potassium rubidium aluminum telluride KRbAl2Te4 in #10 by r²SCAN -> heat of formation -0.93 eV per atom
InAlPSb in #17 by GGA-PBEsol -> Debye temperature derived from elastic moduli 282.3 K
Ag2HgSnSTe3 in #8 by HSE06 -> electron effective mass m* 0.07 m₀
cesium gold zinc selenide CsAuZnSe2 in #67, +2.25% shear, axes [001] and [100] by HSE06 -> computed smallest valence-to-conduction band gap at the same k-point 2.813 eV
Sc2Ni2Si in Immm, -0.75% biaxial strain in the (001) plane by r²SCAN -> lowest optical phonon frequency at Γ (imaginary shown as negative) 166.0 cm-1
ordered In0.5Al0.5Sb in #31 by HSE06 -> computed energy band gap 1.09 eV
orthorhombic LaInO3 by SevenNet-0 (machine-learned potential) -> heat of formation -2.55 eV per atom
NiO2F2 in P-1, -2.4% uniaxial strain along [010] by r2SCAN+rVV10 -> first-shell F bond distance (max.) 1.948 Å, ⟨ε_⊥⟩ 0.668 %
CaMo2O4 in I41/amd by r2SCAN0 -> computed energy band gap 3.77 eV
antiperovskite Co3MgC in #221 by OFR2 -> volume 10.4 Å^3/atom
Al3NPAs in #44, [010] axis strained uniaxially by -1% by r²SCAN -> lattice parameter along the a axis 3.677 Å, b 3.642 Å, lattice parameter c 15.23 Å, ρ 3.270 g/cm3, mean nearest-neighbour distance 2.180 Å, min. N–1NN distance 2.019 Å
TaVMn intermetallic in #74 by rev-vdW-DF2+SOC -> DOS near E_F (about ±0.2 eV) 1.047 states/eV per atom
Cs2SI3ClBr2 in #42 by GGA-PBEsol -> volume 35.8 Å^3/atom
ScSb in P63/mmc, at 2 GPa by r²SCAN -> basal-plane ρ_e-ph at 300 K 17.05 micro-ohm cm, phonon-limited resistivity along the c axis at 300 K 28.31 micro-ohm cm, λ_e-ph 0.084, conduction-electron mean free path at 300 K 28.28 nm
Zn3TeS2 in #24, +2% (001) biaxial strain by MACE-MPA-0 (machine-learned potential) -> elastic strain energy 4.168 meV per atom, half-trace of the in-plane stress tensor (compression negative) 1.565 GPa
Lu2RuNi3 intermetallic in #166, -3.6% (10-10) biaxial strain by HSE06 (remark: without LO-TO splitting) -> ω_max(Γ) 308 cm-1
In3PAs2 in #25 by r²SCAN -> volume 27.5 Å^3/atom
BSi2P in I-42d by GGA-PBEsol -> volume 15.1 Å^3/atom
alpha-Mg, [11-20] axis strained uniaxially by -3.6% by r²SCAN -> lattice parameter c 5.147 Å, ρ 1.819 g/cm3, mean nearest-neighbour distance 3.077 Å, min. Mg–1NN distance 3.077 Å, first-shell Mg bond distance (max.) 3.197 Å, ⟨ε_⊥⟩ 1.041 % [observed: unstrained Mg (P63/mmc): density 1.738 g/cm³ (near STP); unstrained Mg (hexagonal, P63/mmc): a = 3.203, c = 5.202 Å]
lead mercury zinc sulfide Pb2HgZnS4 in #156 by HSE06 -> computed energy band gap 1.42 eV
ZnCd5Se2Te4 in #156 by GGA-PBEsol (remark: doubtful) -> c-axis component of the lattice thermal conductivity tensor at 300 K 3.099 W/(m K)
Sc3SeS2 in #71 by r²SCAN -> DOS near E_F (about ±0.2 eV) 0.531 states/eV per atom
CsK4H5 in C2/m, -1% biaxial strain in the (001) plane by MACE-MPA-0 (machine-learned potential) -> elastic strain energy 0.579 meV per atom, half-trace of the in-plane stress tensor (compression negative) -0.385 GPa
Ca2Al4SeS7 in #6 by r²SCAN -> volume 22.5 Å^3/atom